Calculated properties

greenockite (CdS), [0001] axis strained uniaxially by +1% / HSE06 / calculated smallest direct gap: 1.958 eV; vs observed: unstrained CdS (wurtzite, P63mc): band gap = 2.5 eV
ordered ZnS0.6Te0.4 (C2), [010] axis strained uniaxially by +1.5% / Stillinger-Weber (force field) (remark: without LO-TO splitting) / top optical phonon: 438 cm-1